First-principles data

DFT (r2SCAN) run on m-HfO2, interstitial P atom, in the q = +3 charge state finished: distance from P to O (the nearest O) = 1.58 Å, stretching force constant between P and O (the nearest O) = 25.8 eV/Å², distance from P to O (the 2nd to 3rd nearest O) = 1.60 Å, stretching force constant between P and O (the 2nd to 3rd nearest O) = 21.3 eV/Å², distance from P to Hf (the nearest Hf) = 2.45 Å, stretching force constant between P and Hf (the nearest Hf) = 17.0 eV/Å²